At the r2SCAN with HSE06 band edges level, the Cu vacancy in CdCu2SiSe3S [Cm] (Δμ at the growth limit of lowest defect ΔHf) shows a formation energy with Fermi level at valence band top (charge 0) of 0.95 eV and a formation energy with Fermi level at valence band top (charge -1) of 1.02 eV.

According to r2SCAN with HSE06 band edges, O on Se's site in OsSbSe [P21/c] (in the growth that favours it most) (remark: further charges may be stable) has a formation energy with Fermi level at valence band top (charge +4) of 3.60 eV, a formation energy with Fermi level at valence band top (charge +3) of 3.13 eV, a formation energy with Fermi level at valence band top (charge 0) of 2.70 eV, a formation energy with Fermi level at valence band top (charge -1) of 4.28 eV and a formation energy with Fermi level at valence band top (charge -2) of 5.46 eV.

According to r2SCAN+rVV10 with HSE06 band edges, a Ca antisite on the Ba site in ZnCaBaP2 [Cmc21] (Δμ at the growth limit of lowest defect ΔHf) has a formation energy with Fermi level at valence band top (charge +2) of 0.97 eV and a formation energy with Fermi level at valence band top (charge 0) of 0.16 eV.

According to r2SCAN with HSE06 band edges, substitutional Pm on the Sr site in MgSrP3O2N5 [P21/c] (Δμ at the growth limit of lowest defect ΔHf) has a formation energy with Fermi level at valence band top (charge +1) of -2.10 eV, a formation energy with Fermi level at valence band top (charge 0) of 2.26 eV, a formation energy with Fermi level at valence band top (charge -2) of 11.90 eV and a formation energy with Fermi level at valence band top (charge -3) of 17.37 eV.

At the r2SCAN+rVV10 with HSE06 band edges level, Cr on In's site in Ba2InSbSe5 [Cmc21] (in the growth that favours it most) (remark: further charges may be stable; By its imaginary polar vibration the perfect crystal would distort at 0 K, and these numbers are for the undistorted form) shows a formation energy with Fermi level at valence band top (charge +3) of 1.04 eV, a formation energy with Fermi level at valence band top (charge +2) of 0.60 eV, a formation energy with Fermi level at valence band top (charge +1) of 0.51 eV, a formation energy with Fermi level at valence band top (charge 0) of 1.00 eV, a formation energy with Fermi level at valence band top (charge -1) of 1.71 eV and a formation energy with Fermi level at valence band top (charge -2) of 3.00 eV.

At the r2SCAN with HSE06 band edges level, a Zn interstitial in Zn2HgS3 [Fdd2] (Δμ at the growth limit of lowest defect ΔHf) shows a formation energy with Fermi level at valence band top (charge +2) of -0.28 eV and a formation energy with Fermi level at valence band top (charge 0) of 3.72 eV.

At the r2SCAN with HSE06 band edges level, the O vacancy in WMg3O6 [R-3] (Wyckoff site 18f, x = 0.02, y = 0.2, z = 0.4, optimal growth conditions for forming this defect) (remark: further charges may be stable) shows a formation energy with Fermi level at valence band top (charge +2) of -5.23 eV, a formation energy with Fermi level at valence band top (charge +1) of -1.44 eV and a formation energy with Fermi level at valence band top (charge 0) of 2.71 eV.

At the r2SCAN with HSE06 band edges level, interstitial H in cristobalite-type BAsO4 [I-4] (in the growth that favours it most) shows a formation energy with Fermi level at valence band top (charge +1) of -2.31 eV, a formation energy with Fermi level at valence band top (charge 0) of 1.99 eV and a formation energy with Fermi level at valence band top (charge -1) of 6.34 eV.